First-principles data

2H-AlN, Hf–Sc defect pair (Hf_Al–Sc_Al), charge state 0, total spin 1/2, approximate point group C1 by DD-PBE0 on HSE06 geometries → net spin on all the Al atoms 0.16 electrons, net spin on all the Hf atoms 0.27 electrons, net spin on all the N atoms 0.26 electrons, net spin on all the Sc atoms 0.31 electrons
the reactant complex of the gas-phase protolysis Si(OCH3)(OH)3 + H2O → Si(OH)4 + CH3OH, singlet by ωB97M-V//ωB97X-D3(BJ) (remark: not checked against measurements) → enthalpy at 298 K relative to the separated reactants -31.1 kJ/mol
the aqueous cleavage of the Ge-O bond of GeF3-OSi(OH)3 (a cluster model of a silicate of Ge) by HF, 3 further explicit waters, etchant at 1 mol/L, associative path by LC-ωPBE-D3(BJ)/SMD//B3LYP-D4 (remark: this method missed its lab check; no saddle was found, so a constrained structure stands in for it) → Gibbs energy of the first transition state relative to the separated reactants (Ge-O forms, 25 °C) 20.7 kJ/mol
dissociation of adsorbed CH₃CH₂CH₂ into adsorbed CH₃CH₂CH and H on the Si/Ti-terminated Ti₅Si₃(0001) surface by harmonic transition-state theory on RPBE//rev-vdW-DF2 (remark: the program warned about an electronic state; the barrier may be too low, as DFT didn't follow the whole path) → log10 of the forward rate constant in s⁻¹ (200 °C) 3.0, log10 of the forward rate constant in s⁻¹ (300 °C) 4.8, log10 of the forward rate constant in s⁻¹ (400 °C) 6.1, log10 of the backward rate constant in s⁻¹ (300 °C, per site at unit coverages) -1.5